crystal, space group, system, method, result
GeSi2N4, No. 11, "carbon-for-nitrogen substitution (site 2 of 4), C doping level: 12.5%", hybrid DFT (HSE06), computed largest energy gap near the Fermi level 1.906 eV; computed E_gap (HOMO-LUMO) 1.602 eV; net spin magnetic moment per cell 1 μB; largest atomic spin magnetic moment 0.380 μB
CaMg5W2O12, No. 2, -, DFT-PBEsol, formation energy from the elements -2.61 eV per atom
MgAl2H8, No. 164, "isolated sheet, 3L", hybrid DFT (HSE06), computed VBM–CBM gap 5.82 eV
PdNiGe2, No. 31, "(100) slab, t_film = 3.5 Å", DFT-PBEsol, density of states within about 0.2 eV of the Fermi energy 0.594 states/eV per atom
YSc2N3, No. 63, -, DFT-PBE, unit cell dimension a 4.672 Å; unit cell dimension b 13.91 Å; c lattice constant 4.672 Å
cubic K2SiF6, No. 225, "(110) slab, t_film = 8.6 Å", PBE0@PBE, ionisation energy 10.56 eV
ordered ZrSi0.5Ge0.5, No. 31, -, DFT-PBEsol, atomic volume 17.8 Å³ per atom
Be3Zn3S4Se2, Cm, "(010) surface, 5.6 Å film", DFT-PBE, electron affinity χ 3.88 eV